formula; method; remark; thermochemical threshold energy at 0 K [eV]
dissociative electron ionisation of an isolated GaCl2(OH2) molecule into GaCl2⁺, neutral H2O and 2 outgoing electrons; B2GP-PLYP-D3(BJ)//ωB97X-D3(BJ); not checked against measurements; 8.68
the gas-phase dissociative electron attachment e⁻ + MgCl(SMe) → MgCl⁻ + SMe; ωB97M-V//ωB97X-D3(BJ); not checked against measurements; 1.60
gas-phase dissociative ionization e⁻ + Ge(CH2tBu)Cl3 → GeCl3 + CH2tBu⁺ (rearranged) + 2 e⁻; r2SCAN-D4//ωB97X-D3(BJ); not checked against measurements; 9.43
dissociative (e,2e) ionization of gas-phase PtBr(CO)2 to CO⁺ and neutral PtBr(CO); ωB97M-V//ωB97X-D3(BJ); not checked against measurements; 15.06
NiPr2⁻ + ZnH fragmentation channel in DEA to gaseous ZnH(NiPr2); PBE0-D3(BJ)//ωB97X-D3(BJ); not checked against measurements; 2.30
reaction ScCl3(PH3)(g) + e⁻ → ScCl2(PH3)(g) + Cl⁻(g); B2GP-PLYP-D3(BJ)//ωB97X-D3(BJ); not checked against measurements; 1.90
gas-phase dissociative ionization e⁻ + HfMe → Hf + CH3⁺ + 2 e⁻; PBE0-D3(BJ)//ωB97X-D3(BJ); "not checked against measurements; an atom's spin-orbit lowering may be too small"; 12.95
electron-impact cracking of SiFBr2 gas to SiBr2⁺ + F + 2e⁻; CCSD(T)//ωB97X-D3(BJ); not checked against measurements; 13.89
gas-phase dissociative ionization e⁻ + FeCp2 → FeCp⁺ + Cp + 2 e⁻; r2SCAN-D4//ωB97X-D3(BJ); not checked against measurements; 11.24
gas-phase DEA reaction GaH2I + e⁻ → GaHI⁻ + H; B2GP-PLYP-D3(BJ)//ωB97X-D3(BJ); not checked against measurements; 1.07
reaction BeBr2(g) + e⁻ → BeBr(g) + Br⁻(g); PBE0-D3(BJ)//ωB97X-D3(BJ); not checked against measurements; 1.46
gas-phase dissociative electron attachment e⁻ + SiMe3(SMe) → SiMe3 + SMe⁻; B2GP-PLYP-D3(BJ)//ωB97X-D3(BJ); not checked against measurements; 2.08